{"compound": "NO adlayer on the Si-terminated MoSi2(112) surface (tetragonal phase)", "system": "lateral cell area: 1.24 nm²", "method": "optB88-vdW//rev-vdW-DF2", "remark": "not checked against measurements; the surface itself rearranges; at best metastable in rev-vdW-DF2; a forced packing, past saturation", "coverage-averaged adsorption energy at 10.5/nm², per adsorbate, negative when stable [eV]": -2.29}
{"compound": "an adlayer of AlF on Ir(111)", "system": "1.03 nm² cell", "method": "optB88-vdW//rev-vdW-DF2", "remark": "not checked against measurements", "coverage-averaged adsorption energy at 1.0/nm², per adsorbate, negative when stable [eV]": -3.34, "coverage-averaged adsorption energy at 3.9/nm², per adsorbate, negative when stable [eV]": -3.60, "coverage-averaged adsorption energy at 7.8/nm², per adsorbate, negative when stable [eV]": -3.55, "coverage-averaged adsorption energy at 11.6/nm², per adsorbate, negative when stable [eV]": -3.37, "coverage-averaged adsorption energy at 12.6/nm², per adsorbate, negative when stable [eV]": -3.23, "coverage-averaged adsorption energy at 13.6/nm², per adsorbate, negative when stable [eV]": -3.13}
{"compound": "adsorbed CO on the (110) surface of molybdenum", "system": "lateral cell area: 1.12 nm²", "method": "rev-vdW-DF2", "coverage-averaged adsorption energy at 0.9/nm², per adsorbate, negative when stable [eV]": -1.97, "coverage-averaged adsorption energy at 3.6/nm², per adsorbate, negative when stable [eV]": -2.05, "coverage-averaged adsorption energy at 5.3/nm², per adsorbate, negative when stable [eV]": -1.95, "coverage-averaged adsorption energy at 7.1/nm², per adsorbate, negative when stable [eV]": -1.90, "coverage-averaged adsorption energy at 8.9/nm², per adsorbate, negative when stable [eV]": -1.84, "coverage-averaged adsorption energy at 10.7/nm², per adsorbate, negative when stable [eV]": -1.81}
{"compound": "Ru(10-15) carrying a 1,3-cyclohexadiene adlayer", "system": "1.69 nm² cell, chd: 1,3-cyclohexadiene", "method": "RPBE//rev-vdW-DF2", "remark": "not checked against measurements; a forced packing, past saturation", "coverage-averaged adsorption energy at 3.5/nm², per adsorbate, negative when stable [eV]": 0.08}
{"compound": "PF3/NiSi(111), Ni/Si-terminated surface", "system": "lateral cell area: 1.16 nm²", "method": "rev-vdW-DF2", "remark": "not checked against measurements", "coverage-averaged adsorption energy at 0.9/nm², per adsorbate, negative when stable [eV]": -0.84, "coverage-averaged adsorption energy at 1.7/nm², per adsorbate, negative when stable [eV]": -0.82, "coverage-averaged adsorption energy at 2.6/nm², per adsorbate, negative when stable [eV]": -0.82, "coverage-averaged adsorption energy at 3.5/nm², per adsorbate, negative when stable [eV]": -0.76, "coverage-averaged adsorption energy at 4.3/nm², per adsorbate, negative when stable [eV]": -0.65, "coverage-averaged adsorption energy at 5.2/nm², per adsorbate, negative when stable [eV]": -0.49}
{"compound": "an adlayer of NH3 on Al-terminated Al3Ta(110)", "system": "1.4 nm² cell", "method": "r²SCAN+rVV10//rev-vdW-DF2", "remark": "not checked against measurements", "coverage-averaged adsorption energy at 0.7/nm², per adsorbate, negative when stable [eV]": -0.96, "coverage-averaged adsorption energy at 2.9/nm², per adsorbate, negative when stable [eV]": -0.78, "coverage-averaged adsorption energy at 4.3/nm², per adsorbate, negative when stable [eV]": -0.68, "coverage-averaged adsorption energy at 5.7/nm², per adsorbate, negative when stable [eV]": -0.57}
{"compound": "an adlayer of chd on Rh(111)", "system": "1.57 nm² cell, chd: 1,3-cyclohexadiene", "method": "RPBE//rev-vdW-DF2", "remark": "not checked against measurements", "coverage-averaged adsorption energy at 0.6/nm², per adsorbate, negative when stable [eV]": -0.76, "coverage-averaged adsorption energy at 1.3/nm², per adsorbate, negative when stable [eV]": -0.68, "coverage-averaged adsorption energy at 1.9/nm², per adsorbate, negative when stable [eV]": -0.61, "coverage-averaged adsorption energy at 2.5/nm², per adsorbate, negative when stable [eV]": -0.48}
{"compound": "an adlayer of C6H6 on Si-terminated C49-TiSi2(021) (axes a < c < b)", "system": "1.9 nm² cell", "method": "optB88-vdW//rev-vdW-DF2", "remark": "not checked against measurements; the surface itself rearranges; at best metastable in rev-vdW-DF2; a forced packing, past saturation", "coverage-averaged adsorption energy at 3.2/nm², per adsorbate, negative when stable [eV]": -0.29}
{"compound": "an adlayer of N(CH3)3 on Al-terminated D023-ZrAl3(110)", "system": "1.47 nm² cell", "method": "r²SCAN+rVV10//rev-vdW-DF2", "remark": "not checked against measurements", "coverage-averaged adsorption energy at 0.7/nm², per adsorbate, negative when stable [eV]": -1.26, "coverage-averaged adsorption energy at 1.4/nm², per adsorbate, negative when stable [eV]": -1.19, "coverage-averaged adsorption energy at 2.0/nm², per adsorbate, negative when stable [eV]": -1.11, "coverage-averaged adsorption energy at 2.7/nm², per adsorbate, negative when stable [eV]": -1.01}
{"compound": "an adlayer of NO on Si-terminated IrSi(011) (axes b < a < c)", "system": "1.57 nm² cell", "method": "rev-vdW-DF2", "remark": "not checked against measurements; the surface itself rearranges", "coverage-averaged adsorption energy at 6.4/nm², per adsorbate, negative when stable [eV]": -1.69, "coverage-averaged adsorption energy at 7.6/nm², per adsorbate, negative when stable [eV]": -1.61}
{"compound": "adsorbed NH3 on the (111) surface of nickel", "system": "lateral cell area: 0.85 nm²", "method": "optB88-vdW//rev-vdW-DF2", "remark": "not checked against measurements", "coverage-averaged adsorption energy at 1.2/nm², per adsorbate, negative when stable [eV]": -0.99, "coverage-averaged adsorption energy at 2.4/nm², per adsorbate, negative when stable [eV]": -0.88, "coverage-averaged adsorption energy at 3.5/nm², per adsorbate, negative when stable [eV]": -0.78, "coverage-averaged adsorption energy at 4.7/nm², per adsorbate, negative when stable [eV]": -0.70, "coverage-averaged adsorption energy at 5.9/nm², per adsorbate, negative when stable [eV]": -0.57}
{"compound": "an adlayer of CH3 on Sc/Si-terminated ScSi(010) (axes c < a < b)", "system": "1.16 nm² cell", "method": "rev-vdW-DF2", "remark": "not checked against measurements; the surface itself rearranges; at best metastable in rev-vdW-DF2; the program warned about an electronic state", "coverage-averaged adsorption energy at 12.0/nm², per adsorbate, negative when stable [eV]": -1.42}
{"compound": "an adlayer of CH3 on Mo/N-terminated β-Mo2N(001)", "system": "1.08 nm² cell", "method": "optB88-vdW//rev-vdW-DF2", "remark": "not checked against measurements; the surface itself rearranges; at best metastable in rev-vdW-DF2; lies above a mixture of thinner and denser layers in rev-vdW-DF2", "coverage-averaged adsorption energy at 12.0/nm², per adsorbate, negative when stable [eV]": -1.28}
{"compound": "NO adlayer on the Ru/Si-terminated RuSi(110) surface (CsCl structure)", "system": "lateral cell area: 0.97 nm²", "method": "rev-vdW-DF2", "remark": "not checked against measurements", "coverage-averaged adsorption energy at 12.3/nm², per adsorbate, negative when stable [eV]": -1.36}
{"compound": "CH3 adlayer on the Al-terminated Al3Ti (110) facet", "system": "lateral cell area: 1.4 nm²", "method": "r²SCAN+rVV10//rev-vdW-DF2", "remark": "not checked against measurements; at best metastable in rev-vdW-DF2", "coverage-averaged adsorption energy at 7.1/nm², per adsorbate, negative when stable [eV]": -1.76, "coverage-averaged adsorption energy at 8.6/nm², per adsorbate, negative when stable [eV]": -1.70, "coverage-averaged adsorption energy at 10.0/nm², per adsorbate, negative when stable [eV]": -1.60}
{"compound": "an adlayer of NO on Co/Si-terminated CoSi2(110)", "system": "1.21 nm² cell", "method": "r²SCAN+rVV10//rev-vdW-DF2", "remark": "not checked against measurements; the surface itself rearranges", "coverage-averaged adsorption energy at 10.7/nm², per adsorbate, negative when stable [eV]": -2.03, "coverage-averaged adsorption energy at 11.5/nm², per adsorbate, negative when stable [eV]": -1.86}
{"compound": "CO adlayer on the Al-terminated RuAl (100) facet", "system": "lateral cell area: 1.07 nm²", "method": "optB88-vdW//rev-vdW-DF2", "remark": "not checked against measurements", "coverage-averaged adsorption energy at 0.9/nm², per adsorbate, negative when stable [eV]": -0.87, "coverage-averaged adsorption energy at 5.6/nm², per adsorbate, negative when stable [eV]": -0.89, "coverage-averaged adsorption energy at 7.4/nm², per adsorbate, negative when stable [eV]": -0.90, "coverage-averaged adsorption energy at 11.2/nm², per adsorbate, negative when stable [eV]": -0.87, "coverage-averaged adsorption energy at 13.0/nm², per adsorbate, negative when stable [eV]": -0.73, "coverage-averaged adsorption energy at 14.9/nm², per adsorbate, negative when stable [eV]": -0.57}